amorphous InGaZnO4, In atom (neighbours O at 2.09, 2.09, 2.14 and 2.30 Å; H at 1.84 Å; nearest metal Ga at 3.14 Å; 1.84 Å from the defect) at an O vacancy holding one H (charge -1; as H on metal; the missing O was bonded to 1 In, 2 Ga and 1 Zn; nearest metals Ga at 2.0 Å, Zn at 2.0 Å, Ga at 2.2 Å, In at 2.4 Å and Zn at 3.3 Å)
functional: LAK on r²SCAN geometries
remark: such values missed their lab check, which had only other elements; a learned potential made the glass; it may ionize in a larger cell; metals trap two of the electrons, and in HSE06 such forms are almost never as stable as charge +1
¹¹⁵In nuclear quadrupole coupling constant (C_Q): -166 MHz
asymmetry parameter η of the electric field gradient tensor: 0.77